Calculations on Sr3CrN3 in P63/m (at 10 GPa) with PBE yield a DOS near E_F (about ±0.4 eV) of 0.312 states/eV per atom.
Calculations on TiMo2PtTe8 in Pmm2 with rev-vdW-DF2 yield a DOS near E_F (about ±0.4 eV) of 0.266 states/eV per atom.
Calculations on CuGa5Se8 in F-43m with TPSS yield a DOS near E_F (about ±0.4 eV) of 0.235 states/eV per atom.
Calculations on Zr2Ni2ZnGe in Amm2 (+2% uniaxial strain along [010]) with PBEsol yield a DOS near E_F (about ±0.4 eV) of 1.029 states/eV per atom and a maximum site-projected spin moment of 0.001 μB.
Calculations on WMo2VS8 in Pmm2 (+4.5% biaxial strain in the (001) plane, other dimensions held) with GFN1-xTB (tight binding) yield a DOS near E_F (about ±0.4 eV) of 0.500 states/eV per atom, a strain-induced change in total energy of 23.71 meV atom⁻¹ and an average in-plane stress (tensile positive) of 4.246 GPa.
With PBE, we obtain for MnCoSb6 in C2/m a DOS near E_F (about ±0.4 eV) of 0.449 states/eV per atom, a spin polarisation near the Fermi level of -74.32 % and a maximum site-projected spin moment of 2.136 μB.
With r2SCAN, we obtain for Ti2Ni2Cu2Al9 in P3m1 a DOS near E_F (about ±0.4 eV) of 0.446 states/eV per atom.
Calculations on TiTaC in Imma (+2.25% biaxial strain in the (001) plane) with PBEsol (remark: doubtful: the average over energy may be far from the value at the Fermi level itself, and can even change the other way) yield a DOS near E_F (about ±0.4 eV) of 0.608 states/eV per atom.
With optB88-vdW, we obtain for ZrCo6Si2Ge4 in P-6m2 a DOS near E_F (about ±0.4 eV) of 0.713 states/eV per atom.
With PBE, we obtain for TiNbN2 in Fd-3m a DOS near E_F (about ±0.4 eV) of 0.442 states/eV per atom, a Hill shear modulus of 155.2 GPa, a VRH-averaged elastic modulus E of 395.6 GPa, a frequency of the highest optical mode at Γ in the computed cell of 557.5 1/cm, an E − E(P4/mmm ordering) of -14.40 meV atom⁻¹ and a ν_VRH of 0.275.
With PBEsol, we obtain for NbMoN2 in P-6 (-1.5% uniaxial strain along [11-20]) a DOS near E_F (about ±0.4 eV) of 0.523 states/eV per atom, a strain-induced change in total energy of 1.978 meV atom⁻¹ and a uniaxial normal stress (compression negative) of -3.629 GPa.
Calculations on PbSi7C4Ge4 in P3m1 with LAK yield a DOS near E_F (about ±0.4 eV) of 0.234 states/eV per atom.
With PBEsol, we obtain for Ta6VSiC4 in P-6m2 a DOS near E_F (about ±0.4 eV) of 0.581 states/eV per atom, a spin polarisation near the Fermi level of 0.92 % and a maximum site-projected spin moment of 1.003 μB.
With PBEsol, we obtain for HfSn3S8 in Cmmm (at 1.5 GPa) a DOS near E_F (about ±0.4 eV) of 0.428 states/eV per atom.
With PBE, we obtain for Ta3Nb5P8 in P3m1 a DOS near E_F (about ±0.4 eV) of 0.275 states/eV per atom.
With r2SCAN+D3(BJ), we obtain for InB3N4 in C2/m (on the lattice of GaB3N4) a DOS near E_F (about ±0.4 eV) of 0.066 states/eV per atom.
With PBEsol, we obtain for Nb2C in Pnma (+1.6% uniaxial strain along [010]) a DOS near E_F (about ±0.4 eV) of 0.483 states/eV per atom, a strain-induced change in total energy of 3.696 meV atom⁻¹ and a uniaxial normal stress (compression negative) of 5.392 GPa.
Calculations on SbB2N3 in P3m1 (on the lattice of AlB2N3) with rev-vdW-DF2 yield a DOS near E_F (about ±0.4 eV) of 0.102 states/eV per atom.
With TPSS, we obtain for ordered PtGe0.25Si0.75 in Cmc21 a DOS near E_F (about ±0.4 eV) of 0.258 states/eV per atom.
Calculations on ScRe2 in P63/mmc with r2SCAN yield a DOS near E_F (about ±0.4 eV) of 0.638 states/eV per atom.
Calculations on HfNb2VO8 in Cmmm (+1.6% uniaxial strain along [001]) with PBEsol (remark: doubtful: the average over energy may be far from the value at the Fermi level itself, and can even change the other way) yield a DOS near E_F (about ±0.4 eV) of 0.406 states/eV per atom.
With r2SCAN, we obtain for Pt2HgS3 in P-3m1 (on the lattice of Pt2HgSe3) a DOS near E_F (about ±0.4 eV) of 0.209 states/eV per atom.
With r2SCAN+rVV10, we obtain for ordered Si3.5Ge0.5C3 in R3m (at 8 GPa) (remark: doubtful: the k-mesh, or the interpolation on it, may be too coarse) a DOS near E_F (about ±0.4 eV) of 0.132 states/eV per atom.
With PBEsol, we obtain for HfV3Si8 in Amm2 (+1.5% uniaxial strain along [001], other dimensions held) a DOS near E_F (about ±0.4 eV) of 0.544 states/eV per atom, a strain-induced change in total energy of 1.527 meV atom⁻¹ and a uniaxial normal stress (compression negative) of 2.534 GPa.
With PBE, we obtain for ordered W0.75Mo0.25Ge0.25Si1.75 in Amm2 (-3% biaxial strain in the (010) plane) a DOS near E_F (about ±0.4 eV) of 0.135 states/eV per atom, a strain-induced change in total energy of 40.95 meV atom⁻¹ and an average in-plane stress (tensile positive) of -16.55 GPa.
With PW91, we obtain for NbAl5 in R-3c (remark: doubtful: the average over energy may be far from the value at the Fermi level itself, and can even change the other way) a DOS near E_F (about ±0.4 eV) of 0.295 states/eV per atom.
With rVV10, we obtain for PtMo3Te8 in Pmm2 a DOS near E_F (about ±0.4 eV) of 0.395 states/eV per atom.
Calculations on TaWSSe3 in Pm with PBE+D3(BJ) yield a DOS near E_F (about ±0.4 eV) of 0.356 states/eV per atom.
With PBE+D3(BJ), we obtain for AuCu3O8 in Amm2 (at 4 GPa) a DOS near E_F (about ±0.4 eV) of 0.582 states/eV per atom.
With PBEsol, we obtain for Ta3CN2 in P-6m2 a DOS near E_F (about ±0.4 eV) of 0.361 states/eV per atom and an E − E(P-3m1 ordering) of -15.95 meV atom⁻¹.
With PBE, we obtain for ZrTaCu2 in P4mm (at 6 GPa) a DOS near E_F (about ±0.4 eV) of 0.850 states/eV per atom.
With PBE+D3(BJ), we obtain for ordered TiSTe0.5Se0.5 in P3m1 a DOS near E_F (about ±0.4 eV) of 0.382 states/eV per atom.